Calculated properties

* thermal ALD of W on W(110) from WF6, then CH3CH(CH3)OH, doses: 10 Pa for 2 s then 100 Pa for 10 s, with 5 s purges: a mean-field microkinetic model on optB88-vdW//rev-vdW-DF2 (worse than guessing on published processes) (remark: this model missed its lab check; no growth of W, with solid WC favoured; that may be false, as this functional puts deposition too far uphill) net areal density of W atoms added per cycle at 100 °C 0.00 atoms/nm², net areal density of W atoms added per cycle at 200 °C 0.00 atoms/nm²